With r2SCAN, we obtain for O$_6$Sr$_2$TiV in #123 an a-axis lattice constant of 3.870 Å, a c lattice constant of 7.799 Å, a crystallographic density D$_x$ of 5.260 g/cm³, an average nearest-neighbour interatomic distance of 2.094 Å, a minimum first-shell distance around Sr of 2.737 Å and a longest center-to-vertex distance in the Sr coordination polyhedron of 2.753 Å.
Calculations on S$_5$SeSn$_2$Ti in #156 (uniaxial [0001] strain of +1.5%) with PBE+D3(BJ) yield an a-axis lattice constant of 3.594 Å, a c lattice constant of 17.54 Å, a crystallographic density D$_x$ of 4.440 g/cm³, an average nearest-neighbour interatomic distance of 2.538 Å, a minimum first-shell distance around Ti of 2.435 Å and a longest center-to-vertex distance in the Ti coordination polyhedron of 2.598 Å.
With PBE+U, we obtain for FeGe$_2$NiO$_6$ in #15 an a-axis lattice constant of 9.839 Å, a unit-cell parameter b of 9.129 Å, a c lattice constant of 5.257 Å and a conventional unit-cell parameter β of 102.6 deg.
With PBE+U, we obtain for Eu$_2$GaInO$_5$ in #46 an a-axis lattice constant of 15.31 Å, a unit-cell parameter b of 6.097 Å and a c lattice constant of 5.821 Å.
With r2SCAN, we obtain for NbO$_4$Sc in #119 an a-axis lattice constant of 3.937 Å, a c lattice constant of 10.22 Å, a crystallographic density D$_x$ of 4.230 g/cm³ and an average nearest-neighbour interatomic distance of 1.992 Å.
With PBEsol, we obtain for Br$_4$F$_2$Mg$_3$ in #139 ((001) biaxial strain, ε = +2.4%) an a-axis lattice constant of 7.909 Å, a c lattice constant of 7.540 Å, a crystallographic density D$_x$ of 3.032 g/cm³, an average nearest-neighbour interatomic distance of 2.259 Å, a minimum first-shell distance around F of 1.885 Å and a longest center-to-vertex distance in the F coordination polyhedron of 1.885 Å.
Calculations on C$_2$TaV in #166 (uniaxial [0001] strain of +0.75%) with PBE yield an a-axis lattice constant of 3.073 Å, a c lattice constant of 15.00 Å, a crystallographic density D$_x$ of 10.39 g/cm³, an average nearest-neighbour interatomic distance of 2.153 Å, a minimum first-shell distance around V of 2.136 Å and a longest center-to-vertex distance in the V coordination polyhedron of 2.136 Å.
With r2SCAN, we obtain for Al$_2$CGeMg in #156 (uniaxial [0001] strain of +2.4%) an a-axis lattice constant of 3.729 Å, a c lattice constant of 6.447 Å, a crystallographic density D$_x$ of 3.484 g/cm³, an average nearest-neighbour interatomic distance of 2.284 Å, a minimum first-shell distance around Mg of 2.703 Å and a longest center-to-vertex distance in the Mg coordination polyhedron of 2.966 Å.
With PBEsol, we obtain for ZnSnN2 in R3m (at 3 GPa) an a-axis lattice constant of 3.362 Å, a c lattice constant of 16.25 Å, a crystallographic density D$_x$ of 6.642 g/cm³, an average nearest-neighbour interatomic distance of 2.026 Å, a minimum first-shell distance around Zn of 2.011 Å and a longest center-to-vertex distance in the Zn coordination polyhedron of 2.069 Å.
Calculations on rock salt BaTe (uniaxial [111] strain of -4.5%) with PBEsol yield an a-axis lattice constant of 6.942 Å, a crystallographic density D$_x$ of 5.273 g/cm³, an average nearest-neighbour interatomic distance of 3.471 Å, a minimum first-shell distance around Te of 3.471 Å, a longest center-to-vertex distance in the Te coordination polyhedron of 3.471 Å and an average Poisson strain of 1.612 %. As measured, unstrained BaTe (Fm-3m) has a density of 5.13 g/cm³ (298 K). As measured, unstrained BaTe (cF8, Fm-3m) has a = 7 Å.
Calculations on Dy$_2$Fe$_3$Ga$_2$Ge$_3$ in #72 with PBE yield an a-axis lattice constant of 9.747 Å, a unit-cell parameter b of 12.22 Å and a c lattice constant of 5.518 Å.
Calculations on Al$_2$Eu$_5$Ru$_3$ in #199 with PBE+U yield an a-axis lattice constant of 10.06 Å.